At the r2SCAN meta-GGA level, TiTaMnIr (space group F-43m) shows an electronic density of states near the Fermi level (within about 0.2 eV) of 0.760 states/eV per atom, an average electron speed at the Fermi level of 3.429 10⁵ m/s, a spin polarisation near the Fermi level of 48.76 % and a largest local spin magnetic moment μ_spin of 1.535 Bohr magnetons.
At the LDA (VWN) level, RuCo3Ni2 (space group P3m1) shows an electronic density of states near the Fermi level (within about 0.2 eV) of 1.213 states/eV per atom, a spin polarisation near the Fermi level of -48.44 % and a largest local spin magnetic moment μ_spin of 1.690 Bohr magnetons.
At the r2SCAN meta-GGA level, WRu4Al3 (space group I4/mmm) (-2.25% uniaxial strain along [100], other dimensions held) shows an electronic density of states near the Fermi level (within about 0.2 eV) of 0.284 states/eV per atom and a σ (uniaxial, tension positive) of -10.57 GPa.
At the MS1 level, CuCaF₆ (space group R3̄) (+1.6% (0001) biaxial strain) (remark: doubtful: the average over energy may be far from the value at the Fermi level itself, and can even change the other way) shows an electronic density of states near the Fermi level (within about 0.2 eV) of 0.657 states/eV per atom.
According to DFT-LDA, Mg2Ir2Al (space group Immm) has an electronic density of states near the Fermi level (within about 0.2 eV) of 0.402 states/eV per atom.
At the DFT (PBEsol) level, Ti₂Se (space group P6₃/mmc) (lattice fixed to that of Ti₂S) shows an electronic density of states near the Fermi level (within about 0.2 eV) of 0.532 states/eV per atom.
At the r2SCAN meta-GGA level, NbZr₄ScSi₄ (space group P4/m) shows an electronic density of states near the Fermi level (within about 0.2 eV) of 0.727 states/eV per atom.
At the GAM level, Pt5Ga (space group Cmmm) shows an electronic density of states near the Fermi level (within about 0.2 eV) of 0.974 states/eV per atom.
According to r2SCAN meta-GGA, V₅Sc (space group Cmmm) (lattice fixed to that of ScMo₅) has an electronic density of states near the Fermi level (within about 0.2 eV) of 1.514 states/eV per atom.
At the mTASK level, RhCaP (space group P6₃/mmc) (lattice fixed to that of CaAuP) shows an electronic density of states near the Fermi level (within about 0.2 eV) of 0.729 states/eV per atom, a spin polarisation near the Fermi level of 0.84 % and a largest local spin magnetic moment μ_spin of 0.038 Bohr magnetons.
According to HSE06 hybrid DFT, Al₃AgY₃Ge₂ (space group P6̄2m) has an electronic density of states near the Fermi level (within about 0.2 eV) of 0.354 states/eV per atom.
At the HSE06 hybrid DFT level, Y2LuInO (space group P4/mmm) (at 15 GPa) shows an electronic density of states near the Fermi level (within about 0.2 eV) of 0.445 states/eV per atom.
According to DFT (PBEsol), AgCuCaBa (space group Amm2) (lattice fixed to that of BaCaAuAg) has an electronic density of states near the Fermi level (within about 0.2 eV) of 0.639 states/eV per atom, an average electron speed at the Fermi level of 4.414 10⁵ m/s, a Drude ħω_p (rms average over x, y and z) of 3.772 eV and an orientationally averaged ρλ figure of merit of 17.75 10⁻¹⁶ Ω m².
According to DFT (PBEsol), InCa₃O (space group Pm3̄m) has an electronic density of states near the Fermi level (within about 0.2 eV) of 0.718 states/eV per atom, a Drude ħω_p (rms average over x, y and z) of 3.591 eV and an orientationally averaged ρλ figure of merit of 15.58 10⁻¹⁶ Ω m².
At the DFT (PBEsol) level, V₇Ge (space group Pm3̄) shows an electronic density of states near the Fermi level (within about 0.2 eV) of 0.925 states/eV per atom, a Voigt–Reuss–Hill shear modulus of 88.89 GPa, a Young's modulus (Voigt–Reuss–Hill average) of 231.9 GPa, an elastic stiffness constant C11 of 312.9 GPa, an elastic stiffness constant C12 of 140.0 GPa and an elastic stiffness constant C44 of 90.56 GPa.
At the DFT (PBEsol) level, Zn₂Au₃ (space group Immm) (lattice fixed to that of Au₃Cu₂) shows an electronic density of states near the Fermi level (within about 0.2 eV) of 0.251 states/eV per atom.